Simulation summary

formula & space group & functional & result \\
\hline
La2Au2Ga3 & C2/m & DFT-r2SCAN & Im ε$_{inter}$ at ħω = 0.5 eV 74; Im ε$_{inter}$ at ħω = 0.75 eV 52; Im ε$_{inter}$ at ħω = 1 eV 39; Im ε$_{inter}$ at ħω = 1.25 eV 34; Im ε$_{inter}$ at ħω = 1.5 eV 26; Im ε$_{inter}$ at ħω = 2 eV 22 \\
F$_8$HgNa$_5$ & I$\bar{4}$, No. 82 & DFT-r2SCAN & occupation n_5d per Hg atom 9.6; occupied Hg 5d band center relative to the valence band maximum -4.69 eV; occupation n_2p per F atom 5.7; occupied F 2p band center relative to the valence band maximum -1.32 eV \\